Crystal & Space group & Case & Theory & Remark & Te–Si distance to the 3 nearest Si neighbors [Å] & Te–Si distance (4th nearest Si atom) [Å] \\
\hline
diamond cubic Si & Fd-3m & Te on Si's site, charge +1, 1 unpaired electron & DFT (PBEsol) & from a small supercell, whose images affect the defect strongly & 2.64 & 2.65 \\